Crystal & Space group & Functional & Bulk modulus [GPa] \\
\hline
ZnBi2O4 & C2/m & DFT-r2SCAN & 60 \\
ZnAgLa4 & P4/mmm & DFT-r2SCAN & 36 \\
EuPdH3 & Pm-3m & DFT-r2SCAN & 95 \\
MoFe4Sr5O15 & C2/m & r2SCAN+U & 161 \\
BeZn3Se4 & I-42m & DFT-r2SCAN & 69 \\
K2Ni(H2P2O7)2·2H2O & P-1 & r2SCAN+U & 26 \\
SrFeRhGe2 & I-4m2 & DFT-r2SCAN & 78 \\
Ca2MnFeO5 & Pnma & r2SCAN+U & 134 \\
RbNaNiAs2 & Cmcm & DFT-r2SCAN & 29 \\
FeMn & Pmmn & DFT-r2SCAN & 120 \\
C4H9ClO2S & P21/c & r2SCAN+rVV10 & 13 \\
PdFe2 & Fd-3m & DFT-r2SCAN & 173 \\